First-principles data

formula; case; functional; remark; result
bare TiN(100) slab; "reaction [C6H6N]* + Mo(CO)6 → [C6H6N]Mo(CO)5* + CO at a full inhibitor layer of aniline (bound by aniline → C6H6N* + ½ H2; 4.5 per nm²), less one molecule per cell,, supercell area 1.78 nm², p_gas = 10 Pa"; transition-state theory on rev-vdW-DF2//r2SCAN+rVV10; "not checked against measurements; its electronic state is in doubt; with estimated vibrations"; "log10 of the net rate per site in s⁻¹, ignoring competing reactions (150 °C) -17.3; log10 of the net rate per site in s⁻¹, ignoring competing reactions (250 °C) -14.5; log10 of the net rate per site in s⁻¹, ignoring competing reactions (350 °C) -12.6"
amorphous Si3N4 with 4.3 NH2 and 4.3 NH per nm²; "reaction N-H* + Ru(EtCp)2 → N-Ru(EtCp)* + EtCpH (Ru(EtCp)2 = bis(ethylcyclopentadienyl)ruthenium) at a full inhibitor layer of phenol (bound by phenol → C6H5O* + H*; 1.7 per nm²), 1.16 nm² cell, gas at 10 Pa"; transition-state theory on HSE06-D3(BJ)//r2SCAN+rVV10; "not checked against measurements; its edge-sharing tetrahedra may be unusually reactive; one patch of a glass that a learned potential made; the slab has a lower form; with estimated vibrations"; "log10 of the net rate per site in s⁻¹, ignoring competing reactions (150 °C) -22.2; log10 of the net rate per site in s⁻¹, ignoring competing reactions (250 °C) -18.2; log10 of the net rate per site in s⁻¹, ignoring competing reactions (350 °C) -15.5"
bare (110) face of tungsten; "reaction Si(OH)(OtBu)3 → Si(OtBu)3* + OH* (Si(OH)(OtBu)3 = tris(tert-butoxy)(hydroxy)silane) at a full inhibitor layer of butanethiol (bound by BuSH → C4H9S* + ½ H2; 6.1 per nm²), supercell area 1.48 nm², p_gas = 10 Pa"; transition-state theory on optB88-vdW//r2SCAN+rVV10; "not checked against measurements; a surface atom is drawn up, over an unknown barrier; from a constrained structure, not a true saddle; its electronic state is in doubt; the final products' energy is unknown; with estimated vibrations"; "log10 of the net rate per site in s⁻¹, ignoring competing reactions (150 °C) -111.4; log10 of the net rate per site in s⁻¹, ignoring competing reactions (250 °C) -90.9; log10 of the net rate per site in s⁻¹, ignoring competing reactions (350 °C) -77.0"
amorphous Si2N2O with 1.7 NH2, 3.4 OH and 3.4 NH per nm²; "reaction N-H* + Hf(NMe2)4 → N-Hf(NMe2)3* + HNMe2 (Hf(NMe2)4 = tetrakis(dimethylamido)hafnium) at a full inhibitor layer of (dimethylamino)trimethylsilane (bound by SiMe3(NMe2) + H* → SiC3H9* + C2H7N; 2.5 per nm²), 1.18 nm² cell, gas at 10 Pa"; transition-state theory on HSE06-D3(BJ)//r2SCAN+rVV10; "not checked against measurements; its edge-sharing tetrahedra may be unusually reactive; one patch of a glass that a learned potential made; the slab has a lower form; with estimated vibrations"; "log10 of the net rate per site in s⁻¹, ignoring competing reactions (150 °C) -28.4; log10 of the net rate per site in s⁻¹, ignoring competing reactions (250 °C) -24.8; log10 of the net rate per site in s⁻¹, ignoring competing reactions (350 °C) -22.3"
bare (111) face of copper; reaction Al(iBu)3 → Al(iBu)2* + iBu* (Al(iBu)3 = triisobutylaluminium), supercell area 1.48 nm², p_gas = 10 Pa; transition-state theory on optB88-vdW//r2SCAN+rVV10; "r2SCAN+rVV10 missed its lab check on sticking probabilities; the product can fall back, so it assumes a further step that takes 1 s"; "log10 of the net rate per site in s⁻¹, ignoring competing reactions (150 °C) -0.8; log10 of the net rate per site in s⁻¹, ignoring competing reactions (250 °C) -0.6; log10 of the net rate per site in s⁻¹, ignoring competing reactions (350 °C) -1.8; log10 of the net rate per site in s⁻¹, ignoring competing reactions (450 °C) -3.5"
bare C54-TiSi2(001); "reaction Hf(NMe2)4 → Hf(NMe2)3* + NMe2* (Hf(NMe2)4 = tetrakis(dimethylamido)hafnium) at a full inhibitor layer of (dimethylamino)trimethylsilane (bound by SiMe3(NMe2) → SiC3H9* + C2H6N*; 1.3 per nm²), less one molecule per cell,, 1.57 nm² cell, gas at 10 Pa"; transition-state theory on rev-vdW-DF2//r2SCAN+rVV10; "not checked against measurements; the product can fall back, so it assumes a further step that takes 1 s; the slab has a lower form; with estimated vibrations"; "log10 of the net rate per site in s⁻¹, ignoring competing reactions (150 °C) -0.3; log10 of the net rate per site in s⁻¹, ignoring competing reactions (250 °C) 0.0; log10 of the net rate per site in s⁻¹, ignoring competing reactions (350 °C) 0.2"
amorphous HfO2 with 6.7 OH/nm²; "reaction O-H* + Hf(NMe2)4 → O-Hf(NMe2)3* + HNMe2 (Hf(NMe2)4 = tetrakis(dimethylamido)hafnium) at a full inhibitor layer of pinacolborane (bound by HBpin + H* → BC6H12O2* + H2; 3.3 per nm²), less one molecule per cell,, supercell area 1.19 nm², p_gas = 10 Pa"; transition-state theory on ωB97M-V//r2SCAN+rVV10; "not checked against measurements; a surface atom is drawn up, over an unknown barrier; an unconfirmed saddle; one patch of a glass that a learned potential made; the separated products may be too high; with estimated vibrations"; "log10 of the net rate per site in s⁻¹, ignoring competing reactions (150 °C) -25.9; log10 of the net rate per site in s⁻¹, ignoring competing reactions (250 °C) -22.0; log10 of the net rate per site in s⁻¹, ignoring competing reactions (350 °C) -19.3"
amorphous SiO2 with 4.1 OH/nm²; "reaction O-H* + Ru(tmm)(CO)3 → O-Ru(CO)3(tmm·H)* (Ru(tmm)(CO)3 = tricarbonyl(trimethylenemethane)ruthenium) at a full inhibitor layer of (dimethylamino)dimethyl(3,3,3-trifluoropropyl)silane (bound by SiMe2(C2H4CF3)(NMe2) + H* → SiC5H10F3* + C2H7N; 2.1 per nm²), supercell area 1.45 nm², p_gas = 10 Pa"; transition-state theory on optB88-vdW//r2SCAN+rVV10; "not checked against measurements; from a constrained structure, not a true saddle; one patch of a glass that a learned potential made; the product can fall back, so it assumes a further step that takes 1 s; the slab has a lower form; with estimated vibrations"; "log10 of the net rate per site in s⁻¹, ignoring competing reactions (150 °C) -13.5; log10 of the net rate per site in s⁻¹, ignoring competing reactions (250 °C) -13.7; log10 of the net rate per site in s⁻¹, ignoring competing reactions (350 °C) -13.8"